Q: What does a calculation of the electrons' pair interaction (RPA screening on LDA's bands, with Morel-Anderson retardation) give for La3Ir2 in R-3, rhombohedral?
A: The Coulomb pseudopotential μ* for a phonon energy of 25 meV is 0.12.